We ran HSE06 on r²SCAN geometries on an O vacancy holding one H (charge 0; as H on metal; the missing O was bonded to 1 In and 2 Ga; nearest metals Ga at 1.6 Å, Ga at 1.9 Å, In at 2.5 Å, Zn at 3.3 Å and In at 3.5 Å) in amorphous 1:3:2 indium-gallium-zinc oxide (remark: not checked against measurements; a learned potential made the glass; it may ionize in a larger cell; this form is never the stable one in HSE06) and found that its standard deviation of the full EPR spectrum due to In, Ga and H hyperfine splittings is 128.2 mT, its standard deviation of the full EPR spectrum due to In, Ga and H hyperfine splittings excluding the largest-contributing nucleus is 78.9 mT and its participation ratio (PR) of the spin density as a fraction of a roughly 170-atom cell is 0.034.
We ran LAK on r²SCAN geometries on an O vacancy holding one H (charge 0; as H on metal; the missing O was bonded to 1 Ga and 2 Zn; nearest metals Ga at 1.8 Å, Zn at 1.9 Å, Zn at 2.1 Å, Zn at 3.0 Å and Ga at 3.4 Å) in a-Ga-Zn-O (cation ratio Ga:Zn = 1:2) (remark: not checked against measurements; a learned potential made the glass; this form is never the stable one in HSE06) and found that its standard deviation of the full EPR spectrum due to In, Ga and H hyperfine splittings is 1.8 mT, its standard deviation of the full EPR spectrum due to In, Ga and H hyperfine splittings excluding the largest-contributing nucleus is 1.3 mT and its participation ratio (PR) of the spin density as a fraction of a roughly 160-atom cell is 0.043.
When an O vacancy (charge +1; the missing O was bonded to 1 In, 2 Ga and 1 Zn; nearest metals In at 1.8 Å, Ga at 2.1 Å, Zn at 2.1 Å, Ga at 2.2 Å and In at 3.8 Å) in amorphous 3:1:2 indium-gallium-zinc oxide is calculated with r2SCAN (remark: not checked against measurements; a learned potential made the glass; it may ionize in a larger cell; this form is never the stable one in HSE06), the standard deviation of the full EPR spectrum due to In, Ga and H hyperfine splittings is 531.3 mT, the standard deviation of the full EPR spectrum due to In, Ga and H hyperfine splittings excluding the largest-contributing nucleus is 32.8 mT and the participation ratio (PR) of the spin density as a fraction of a roughly 170-atom cell is 0.045.
We ran LAK on r²SCAN geometries on an O vacancy (charge +1; the missing O was bonded to 1 Ga and 3 Zn; nearest metals Ga at 1.9 Å, Zn at 2.5 Å, Zn at 2.6 Å, Zn at 2.7 Å and Ga at 3.6 Å) in a-Ga-Zn-O (cation ratio Ga:Zn = 1:1) (remark: not checked against measurements; a learned potential made the glass; this form is never the stable one in HSE06) and found that its standard deviation of the full EPR spectrum due to In, Ga and H hyperfine splittings is 133.3 mT, its standard deviation of the full EPR spectrum due to In, Ga and H hyperfine splittings excluding the largest-contributing nucleus is 2.9 mT and its participation ratio (PR) of the spin density as a fraction of a roughly 160-atom cell is 0.026.
We ran r2SCAN on an O vacancy (charge +1; the missing O was bonded to 3 Ga; nearest metals Ga at 1.7 Å, Ga at 1.7 Å, Ga at 1.9 Å, Ga at 3.2 Å and Zn at 3.3 Å) in a-Ga-Zn-O (cation ratio Ga:Zn = 5:1) (remark: not checked against measurements; a learned potential made the glass; this form is never the stable one in HSE06) and found that its standard deviation of the full EPR spectrum due to In, Ga and H hyperfine splittings is 72.3 mT, its standard deviation of the full EPR spectrum due to In, Ga and H hyperfine splittings excluding the largest-contributing nucleus is 25.7 mT and its participation ratio (PR) of the spin density as a fraction of a roughly 170-atom cell is 0.044.
When an O vacancy holding one H (charge 0; as H on metal; the missing O was bonded to 2 Ga and 1 Zn; nearest metals Ga at 1.8 Å, Zn at 2.0 Å, Ga at 2.4 Å, Zn at 2.5 Å and Zn at 3.1 Å) in amorphous 1:3:6 indium-gallium-zinc oxide is calculated with LAK on r²SCAN geometries (remark: not checked against measurements; a learned potential made the glass; it may ionize in a larger cell; this form is never the stable one in HSE06), the standard deviation of the full EPR spectrum due to In, Ga and H hyperfine splittings is 43.1 mT, the standard deviation of the full EPR spectrum due to In, Ga and H hyperfine splittings excluding the largest-contributing nucleus is 3.0 mT and the participation ratio (PR) of the spin density as a fraction of a roughly 150-atom cell is 0.053.
We ran r2SCAN on an O vacancy (charge +1; the missing O was bonded to 2 In and 2 Zn; nearest metals Zn at 1.9 Å, In at 2.0 Å, In at 2.5 Å, Zn at 3.0 Å and Ga at 3.4 Å) in amorphous In-Ga-Zn oxide (In:Ga:Zn = 1:1:2) (remark: not checked against measurements; a learned potential made the glass; this form is never the stable one in HSE06) and found that its standard deviation of the full EPR spectrum due to In, Ga and H hyperfine splittings is 312.1 mT, its standard deviation of the full EPR spectrum due to In, Ga and H hyperfine splittings excluding the largest-contributing nucleus is 19.8 mT and its participation ratio (PR) of the spin density as a fraction of a roughly 160-atom cell is 0.052.
When an O vacancy holding one H (charge 0; as H on metal; the missing O was bonded to 1 In and 3 Zn; nearest metals Zn at 1.9 Å, Zn at 2.2 Å, In at 2.2 Å, Zn at 2.4 Å and Zn at 3.2 Å) in amorphous In-Ga-Zn oxide (In:Ga:Zn = 2:1:3) is calculated with LAK on r²SCAN geometries (remark: not checked against measurements; a learned potential made the glass; it may ionize in a larger cell; this form is never the stable one in HSE06), the standard deviation of the full EPR spectrum due to In, Ga and H hyperfine splittings is 67.2 mT, the standard deviation of the full EPR spectrum due to In, Ga and H hyperfine splittings excluding the largest-contributing nucleus is 17.8 mT and the participation ratio (PR) of the spin density as a fraction of a roughly 160-atom cell is 0.048.
We ran r2SCAN on interstitial H (charge 0; as H on metal; nearest metals Zn at 1.8 Å, In at 2.4 Å, Zn at 2.5 Å, In at 2.9 Å and Ga at 3.2 Å) in amorphous InGaZnO4 of low density (5.53 g/cm³) (remark: not checked against measurements; a learned potential made the glass; this form is never the stable one in HSE06) and found that its standard deviation of the full EPR spectrum due to In, Ga and H hyperfine splittings is 21.4 mT, its standard deviation of the full EPR spectrum due to In, Ga and H hyperfine splittings excluding the largest-contributing nucleus is 11.5 mT and its participation ratio (PR) of the spin density as a fraction of a roughly 170-atom cell is 0.028.
We ran HSE06 on r²SCAN geometries on interstitial H (charge 0; as H on metal; nearest metals Zn at 1.8 Å, Ga at 2.2 Å, In at 3.2 Å, In at 3.3 Å and Ga at 3.3 Å) in amorphous 1:2:1 indium-gallium-zinc oxide (remark: not checked against measurements; a learned potential made the glass; the structure isn't a minimum in HSE06; this form is never the stable one in HSE06) and found that its standard deviation of the full EPR spectrum due to In, Ga and H hyperfine splittings is 19.2 mT, its standard deviation of the full EPR spectrum due to In, Ga and H hyperfine splittings excluding the largest-contributing nucleus is 5.9 mT and its participation ratio (PR) of the spin density as a fraction of a roughly 170-atom cell is 0.024.
When an O vacancy holding one H (charge 0; as H on metal; the missing O was bonded to 2 In and 1 Ga; nearest metals In at 1.8 Å, Ga at 1.9 Å, In at 2.4 Å, Ga at 3.2 Å and Ga at 3.3 Å) in a-In-Ga-O (cation ratio In:Ga = 1:2) is calculated with r2SCAN (remark: not checked against measurements; a learned potential made the glass; it may ionize in a larger cell; this form is never the stable one in HSE06), the standard deviation of the full EPR spectrum due to In, Ga and H hyperfine splittings is 162.1 mT, the standard deviation of the full EPR spectrum due to In, Ga and H hyperfine splittings excluding the largest-contributing nucleus is 120.0 mT and the participation ratio (PR) of the spin density as a fraction of a roughly 180-atom cell is 0.041.
We ran HSE06 on r²SCAN geometries on an O vacancy (charge +1; the missing O was bonded to 3 In and 1 Ga; nearest metals Ga at 1.9 Å, In at 2.3 Å, In at 2.6 Å, In at 2.6 Å and Ga at 3.2 Å) in amorphous 1:4:1 indium-gallium-zinc oxide (remark: not checked against measurements; a learned potential made the glass; this form is never the stable one in HSE06) and found that its standard deviation of the full EPR spectrum due to In, Ga and H hyperfine splittings is 102.7 mT, its standard deviation of the full EPR spectrum due to In, Ga and H hyperfine splittings excluding the largest-contributing nucleus is 63.0 mT and its participation ratio (PR) of the spin density as a fraction of a roughly 170-atom cell is 0.056.
We ran r2SCAN on an O vacancy (charge +1; the missing O was bonded to 1 In and 3 Zn; nearest metals Zn at 1.9 Å, Zn at 2.0 Å, Zn at 2.4 Å, In at 2.6 Å and Zn at 3.1 Å) in a-In-Zn-O (cation ratio In:Zn = 1:3) (remark: not checked against measurements; a learned potential made the glass; it may ionize in a larger cell; this form is never the stable one in HSE06) and found that its standard deviation of the full EPR spectrum due to In, Ga and H hyperfine splittings is 25.6 mT, its standard deviation of the full EPR spectrum due to In, Ga and H hyperfine splittings excluding the largest-contributing nucleus is 21.2 mT and its participation ratio (PR) of the spin density as a fraction of a roughly 150-atom cell is 0.142.
We ran HSE06 on r²SCAN geometries on interstitial H (charge 0; as H on metal; nearest metals Zn at 2.0 Å, In at 2.2 Å, Zn at 2.6 Å, In at 2.8 Å and In at 3.1 Å) in amorphous 4:1:1 indium-gallium-zinc oxide (remark: not checked against measurements; a learned potential made the glass; the structure isn't a minimum in HSE06; this form is never the stable one in HSE06) and found that its standard deviation of the full EPR spectrum due to In, Ga and H hyperfine splittings is 37.5 mT, its standard deviation of the full EPR spectrum due to In, Ga and H hyperfine splittings excluding the largest-contributing nucleus is 21.3 mT and its participation ratio (PR) of the spin density as a fraction of a roughly 170-atom cell is 0.025.
When an O vacancy (charge +1; the missing O was bonded to 1 In and 2 Ga; nearest metals Ga at 1.8 Å, In at 2.1 Å, Ga at 2.6 Å, Ga at 3.4 Å and Ga at 3.7 Å) in amorphous 2:3:1 indium-gallium-zinc oxide is calculated with LAK on r²SCAN geometries (remark: not checked against measurements; a learned potential made the glass; this form is never the stable one in HSE06), the standard deviation of the full EPR spectrum due to In, Ga and H hyperfine splittings is 154.4 mT, the standard deviation of the full EPR spectrum due to In, Ga and H hyperfine splittings excluding the largest-contributing nucleus is 38.7 mT and the participation ratio (PR) of the spin density as a fraction of a roughly 170-atom cell is 0.055.
When an O vacancy holding one H (charge 0; as H on metal; the missing O was bonded to 2 In, 1 Ga and 1 Zn; nearest metals In at 2.0 Å, In at 2.1 Å, In at 2.5 Å, Zn at 2.6 Å and Ga at 3.2 Å) in amorphous 3:1:1 indium-gallium-zinc oxide is calculated with LAK on r²SCAN geometries (remark: not checked against measurements; a learned potential made the glass; this form is never the stable one in HSE06), the standard deviation of the full EPR spectrum due to In, Ga and H hyperfine splittings is 280.1 mT, the standard deviation of the full EPR spectrum due to In, Ga and H hyperfine splittings excluding the largest-contributing nucleus is 129.6 mT and the participation ratio (PR) of the spin density as a fraction of a roughly 170-atom cell is 0.053.